Simulation summary

Compound	Space group	System	Functional	Remark	EA [eV]
lacunar spinel V4GaSe8	F-43m	(001) surface, 5.0 Å film	r2SCAN meta-GGA	doubtful	4.9
monoclinic WMoS3Se	Pm	2D sheet, 1 layer	DFT-LDA	doubtful	4.4